Simulation summary

At the r²SCAN level, Zr at the Σ9 (221)[1-10] symmetric tilt grain boundary in fcc Rh (substituting on the most compressed Rh site, one solute atom per 0.87 nm²) (remark: this method missed its lab check) shows an impurity segregation energy with respect to the substitutional position in bulk Rh (negative = attractive) of 0.09 eV.